Calculated properties

Calculations on 3R-MoSe2 (uniaxially strained by -2.4% along [0001], zero transverse strain) with GFN1-xTB (tight binding) (remark: doubtful: it relaxed to a cell whose proportions differ from the given one's by over 8%) yield an energy relative to the unstrained cell of 2.719 meV/atom and a uniaxial stress, positive in tension of -1.944 GPa.
With PET-OMat-S (machine-learned potential), we obtain for RhNiMg4 (space group Cmmm) (biaxially strained by -3% in the (010) plane) an energy relative to the unstrained cell of 12.73 meV/atom and a mean in-plane stress, positive in tension of -4.293 GPa.
With PET-OMAD-S (machine-learned potential), we obtain for alpha-quartz GeO2 (space group P3121) (-1.5% biaxial strain in the (0001) plane) an energy relative to the unstrained cell of 1.243 meV/atom and a mean in-plane stress, positive in tension of -1.010 GPa.
With PET-OMAD-S (machine-learned potential), we obtain for α-Ti (space group P63/mmc) (+3.6% shear strain between [0001] and [11-20]) an energy relative to the unstrained cell of 2.313 meV/atom and a shear stress of 1.171 GPa.